Calculated properties

Ag3Cu3P2S8 in P1, manganese substitutional on copper (Mn_Cu), under growth conditions most conducive to the defect, on the 1a site at (0.49, 0.86, 0.75) / r2SCAN with HSE06 band edges / formation energy with Fermi level at valence band top (charge +1) -0.17 eV / formation energy with Fermi level at valence band top (charge 0) 1.45 eV
monoclinic HfO2 in P21/c, interstitial Ti, in the growth that favours it most / r2SCAN with HSE06 band edges / formation energy with Fermi level at valence band top (charge +1) -0.71 eV
BaSiO3 in R-3m, interstitial Ba, in the growth that favours it most / r2SCAN with HSE06 band edges (remark: further charges may be stable) / formation energy with Fermi level at valence band top (charge +2) 3.65 eV / formation energy with Fermi level at valence band top (charge +1) 7.34 eV / formation energy with Fermi level at valence band top (charge 0) 10.40 eV
Ca3AsN in Pnma, Eu on Ca's site, site 4c at 0.01 0.25 0.04, in the growth that favours it most / r2SCAN with HSE06 band edges / formation energy with Fermi level at valence band top (charge +1) -0.57 eV / formation energy with Fermi level at valence band top (charge 0) 0.24 eV